Computed values

When an In vacancy with added H near the interface of amorphous HfO2 on amorphous In2O3 (3.0 Å into the amorphous In2O3 from interface 1) is calculated with HSE06 (remark: one site in one model; a metastable level; the glass itself may hold the carrier; includes a wider rearrangement of the stack; this method missed its lab check), the E_t − E_v (+1/0), a-In2O3 is 0.55 eV and the E_t − E_v (0/-1), a-In2O3 is 0.93 eV.